Computed values

Crystal, Symmetry, Method, Remark, Result
YSc2InN4, "C2/m, #12", LDA, -, hole effective mass (harmonic mean over directions) 0.564 m0
Cd2SnSe3S, Cm, PBEsol, -, hole effective mass (harmonic mean over directions) 0.310 m0; enthalpy of mixing ΔH_mix from the I-42m end members Cd2SnSe4 and Cd2SnS4 1.422 meV atom⁻¹
In2Ga3P4As, "Imm2, #44", PBEsol, -, hole effective mass (harmonic mean over directions) 0.151 m0
CsHgInCl6, "P312, #149", r2SCAN, doubtful, hole effective mass (harmonic mean over directions) 4.656 m0
KNa2Au3P2, R-3m, HSE06, -, hole effective mass (harmonic mean over directions) 0.292 m0
Al4TeS3Se2, "Cm, #8", PBEsol, -, hole effective mass (harmonic mean over directions) 0.592 m0; G_H 16.48 GPa; E_Hill 41.19 GPa; highest Γ-point phonon frequency of the simulation cell 477.5 1/cm; enthalpy of mixing ΔH_mix from the I41md end members Al2S2Se and Al2Te2Se 4.811 meV atom⁻¹; Poisson's ratio (Voigt–Reuss–Hill average) 0.250
YScInN3, "Pmmn, #59", LDA, doubtful, hole effective mass (harmonic mean over directions) 0.555 m0
Sc4Ta3NbO16, "C2, #5", r2SCAN, doubtful, hole effective mass (harmonic mean over directions) 2.552 m0